crystal	symmetry	system	functional	remark	result
In2PAs	Pmm2	+4.5% biaxial strain in the (001) plane, other dimensions held	DFT-PBEsol	-	strain energy Es 39.73 meV/atom; average in-plane stress (tensile positive) 4.846 GPa
Cu3Mg	P-3m1	at 2 GPa	PBE+SOC	-	DOS within ~0.2 eV of EF 0.289 states/eV per atom; average vF 9.858 10⁵ m/s
Ni2CuSn	Amm2	P = 6 GPa	DFT (LDA)	-	DOS within ~0.2 eV of EF 0.600 states/eV per atom
Sc2Se2Te	-	2D sheet, both in-plane lattice constants changed by +1.2%	PBE+SOC	without LO-TO splitting	highest Γ-point phonon frequency 256 cm^-1